Computed values

The (001) surface of Hf2NbN3 in Immm (4.7 Å film) was studied in PBEsol, where its work function equals 3.80 eV. Within PBE, Li₂Mg(100) surface in Cmcm (thickness t = 4.9 Å) is found to have a work function of 2.75 eV. Within PBEsol, a (101̄0)-oriented slab of Nb₂C (ca. 8 Å thick) is found to have a work function of 3.35 eV. ordered PtIn₁.₅Al₀.₅(010) surface in Cmmm (thickness t = 12.5 Å) was studied in LDA, where its work function equals 4.55 eV. Within rVV10, WGe₂(001) surface in I4/mmm (thickness t = 4.1 Å) is found to have a work function of 4.66 eV. Within PBE, a (0001)-oriented slab of TaSi₂ (roughly 9 Å in thickness, outermost Ta sites occupied by Nb) is found to have a work function of 4.13 eV. Within rev-vdW-DF2, a freestanding sheet of Ge₂Si in I4/mmm (1 monolayer) is found to have a work function of 4.52 eV. Within PBEsol, the (100) surface of SrNi2Ge2 in I4/mmm (12.4 Å film) is found to have a work function of 3.92 eV. The Sn_Sb defect (site 2 of 2) in a sheet of GeSb₂SeTe₃ (biaxial ε∥ = +1%, doping level 1 in 8) was studied in PBEsol (remark: doubtful), where its work function equals 4.77 eV. Within r2SCAN, ZrSi2-type HfSi₂(001) surface (thickness t = 9.1 Å) is found to have a work function of 4.42 eV. In the lab, HfSi2 (Cmcm) shows a work function of 4.51 eV (298 K). The (110) surface of MnCoPdNi in Pmm2 (6.4 Å film) was studied in PBEsol, where its work function equals 4.86 eV. Within PBEsol, rocksalt HfN(001) surface in Fm3̄m (thickness t = 9.1 Å) is found to have a work function of 2.33 eV. When HfN (Fm-3m) is measured, the work function is 3.7 eV.